Computed values

Formula & System & Method & Remark & Coverage-induced shift of the transition-state energy from its clean-surface value, both relative to the gas phase [eV] \\
\hline
H$_2$O$_2$* → OOH* + H* on Mo(110) precovered with 10.7 O/nm² & supercell area of 1.12 nm² & rev-vdW-DF2 & this method missed its lab check on clean surfaces' barriers; the layer has a lower arrangement that the search missed; only an estimate, as no saddle converged; the clean surface's value is doubtful & 0.78 \\
the reaction Ru(PhEt)(chd)* → Ru(PhEt)* + chd* on Ru(0001) precovered with 0.6 PhEt per nm² & 1.59 nm² cell, PhEt: ethylbenzene, chd: 1,3-cyclohexadiene & RPBE//rev-vdW-DF2 & the barrier may be too high, as the path starts above the reactants' lowest state; the clean surface's value is doubtful; further bonds break past the saddle; it binds differently on the clean surface & 2.85 \\